First-principles data

ZnNiSb2O5 [P1, triclinic] was studied in r²SCAN+U+rVV10, where its E_form equals -1.4 eV/atom.
Within r²SCAN, Gd2MoO5 [C2/m, monoclinic] is found to have an E_form of -3.2 eV/atom.
LiMnTe2 [Fd-3m, cubic] was studied in r²SCAN, where its E_form equals -0.7 eV/atom.
Within r²SCAN+U+rVV10, Mo4SeF16 [P-1, triclinic] is found to have an E_form of -2.5 eV/atom.
Li2Nb3O3 [Pmma] was studied in r²SCAN, where its E_form equals -1.4 eV/atom.
Within r²SCAN, NdFe10Si2 [Immm, orthorhombic] is found to have an E_form of -0.2 eV/atom.
Within r²SCAN+U, brownmillerite Sr2Fe2O5 [Ima2, orthorhombic] is found to have an E_form of -2.4 eV/atom. Measurements on it find a formation enthalpy of -509.6 kcal/mol (298 K).
AgCu2AsS4 [I-4] was studied in r²SCAN+rVV10, where its E_form equals -0.2 eV/atom.
Within r²SCAN, La3Mg3PtGe2 [P-62m] is found to have an E_form of -0.9 eV/atom.
Within r²SCAN, Fe2GeAs3 [P21, monoclinic] is found to have an E_form of 0.0 eV/atom.
Within r²SCAN, La2Ru2RhGe [C2/m, monoclinic] is found to have an E_form of -0.6 eV/atom.
Within r²SCAN+rVV10, Mg2Ti(CN2)N2 [C2/m, monoclinic] is found to have an E_form of -1.0 eV/atom.
CoPd2Te2 [P321, trigonal] (non-spin-polarized) was studied in r²SCAN, where its E_form equals -0.2 eV/atom.
Within r²SCAN, MgGa2O2 [P-3m1, trigonal] is found to have an E_form of -1.8 eV/atom.
Ru4B [P-6m2, hexagonal] was studied in r²SCAN, where its E_form equals -0.1 eV/atom.
Within r²SCAN+rVV10, CrHfO5 [R-3m, rhombohedral] is found to have an E_form of -2.5 eV/atom.
MgPd5P4 [P2/c] was studied in r²SCAN+rVV10, where its E_form equals -0.5 eV/atom.
BaNi2Fe2N4 [P2, monoclinic] was studied in r²SCAN, where its E_form equals -0.3 eV/atom.
Mg3TiO5 [P63/mmc, hexagonal] was studied in r²SCAN, where its E_form equals -2.9 eV/atom.
Ca3Mo9P4 [P63/mmc, hexagonal] was studied in r²SCAN, where its E_form equals -0.5 eV/atom.
LiAt [Fm-3m, cubic] was studied in r²SCAN, where its E_form equals -1.2 eV/atom.
Within r²SCAN+U, NaV(SO4)F2 [Pccn, orthorhombic] is found to have an E_form of -2.3 eV/atom.
Within r²SCAN, Ru3Ge [Pnma, orthorhombic] is found to have an E_form of 0.1 eV/atom.
Ca5GeP2 [P21/c, monoclinic] was studied in r²SCAN, where its E_form equals -1.1 eV/atom.
Bi2VTe5 [R-3m] was studied in r²SCAN+rVV10, where its E_form equals -0.3 eV/atom.
HfSnSe3 [Pnma, orthorhombic] was studied in r²SCAN, where its E_form equals -1.1 eV/atom.
Within r²SCAN, LiFeCr4S8 [P-1, triclinic] is found to have an E_form of -1.0 eV/atom.
Within r²SCAN, CaBeO2 [I-42d] is found to have an E_form of -2.9 eV/atom.
SrSnO [P21/m, monoclinic] was studied in r²SCAN, where its E_form equals -1.9 eV/atom.
Ca2SiO4 [I-42d] was studied in r²SCAN, where its E_form equals -3.3 eV/atom. When Ca2SiO4 (β, P21/c) is measured, the formation enthalpy is -551.5 kcal/mol (298 K).
Within r²SCAN, Cu2VO5 [P-1, triclinic] is found to have an E_form of -1.5 eV/atom.
Within r²SCAN, Mg3Mn2N4 [P2/m, monoclinic] is found to have an E_form of -0.7 eV/atom.